Simulation summary

* SnTe₂, 2D slab: rev-vdW-DF2 E_vac − EF 5.11 eV